Computed values

PBEsol predicts that CaMnB4C4 (space group P4/m) has a density ρ of 3.192 g/cm3, a nearest-neighbor distance averaged over all atoms of 1.736 Å, a lattice parameter along the a axis of 5.304 Å, a length of lattice vector c of 3.445 Å and a mean bond length between the Mn site and its 16 nearest neighbours of 2.647 Å.

PBEsol predicts that rhombohedral Al1 N5 Sc2 Y2 (space group No. 160) has a density ρ of 5.115 g/cm3, a nearest-neighbor distance averaged over all atoms of 2.252 Å, a lattice parameter along the a axis of 3.232 Å, a length of lattice vector c of 39.28 Å and a mean bond length between the Y site and its 6 nearest neighbours of 2.357 Å.

PBEsol predicts that AuBe5-type ZrNi5 (space group F-43m) has a density ρ of 8.856 g/cm3, a nearest-neighbor distance averaged over all atoms of 2.458 Å, a lattice parameter along the a axis of 6.608 Å and a mean distance between the Ni site and its first-shell neighbors of 2.509 Å. In the lab, it shows a = 6.702 Å (C15b).

r2SCAN predicts that tetragonal Al2 Co1 (space group No. 123) has a density ρ of 4.285 g/cm3, a nearest-neighbor distance averaged over all atoms of 2.427 Å, a lattice parameter along the a axis of 4.081 Å, a length of lattice vector c of 2.627 Å and a mean bond length between the Co site and its 10 nearest neighbours of 2.467 Å.

rev-vdW-DF2 predicts that tetragonal Ge1 O2 Zn1 (space group No. 99) has a density ρ of 4.982 g/cm3, a nearest-neighbor distance averaged over all atoms of 2.051 Å, a lattice parameter along the a axis of 3.830 Å, a length of lattice vector c of 11.59 Å and a mean bond length between the Ge site and its 4 nearest neighbours of 2.143 Å.

PBE gives cubic Ge5 N8 Sn1 (space group No. 216) a density ρ of 6.496 g/cm3, a nearest-neighbor distance averaged over all atoms of 1.985 Å, a lattice parameter along the a axis of 8.468 Å and a mean bond length between the Sn site and its 4 nearest neighbours of 2.042 Å.

PBE gives trigonal Hg6 S5 Se1 (space group No. 156) a density ρ of 7.210 g/cm3, a nearest-neighbor distance averaged over all atoms of 2.608 Å, a lattice parameter along the a axis of 4.276 Å, a length of lattice vector c of 20.98 Å and a mean bond length between the Hg site and its 4 nearest neighbours of 2.621 Å.

PBE predicts that B2 MnRh has a density ρ of 9.399 g/cm3, a nearest-neighbor distance averaged over all atoms of 2.626 Å, a lattice parameter along the a axis of 3.032 Å and a mean bond length between the Mn site and its 8 nearest neighbours of 2.626 Å. When it is measured, a = 3.051 Å (β (CsCl type), quenched from 900/550 °C).